Simulation summary

The reaction BuPO3H2 → O2P(OH)Bu* + H* (by O-H scission, opening one of the surface's Si-O bonds; BuPO3H2 = butylphosphonic acid) on amorphous SiO2 with 4.1 OH per nm² (1.45 nm² cell, gas at 10 Pa) was studied in transition-state theory on HSE06-D3(BJ)//r2SCAN+rVV10 (remark: r2SCAN+rVV10 missed its lab check on sticking probabilities; an unconfirmed saddle; one patch of a glass that a learned potential made; the slab has a lower form; with estimated vibrations), where its log10 of the surface reaction rate constant relative to the adsorbed state, k in s⁻¹, T = 250 °C equals 7.6. Within transition-state theory on rev-vdW-DF2//r2SCAN+rVV10, the reaction O-H* + HfCp2Me2 → O-Hf(C5H5)Me2* + CpH (HfCp2Me2 = bis(cyclopentadienyl)dimethylhafnium) on β-Si3N4(0001) with 6.0 × 10¹⁴ cm⁻² OH and 6.0 × 10¹⁴ cm⁻² NH (in-plane cell area 1.50 nm², pressure of the gas 10 Pa) (remark: this method missed its lab check on sticking probabilities; the slab has a lower form; with estimated vibrations) is found to have a log10 of the surface reaction rate constant relative to the adsorbed state, k in s⁻¹, T = 250 °C of -3.0.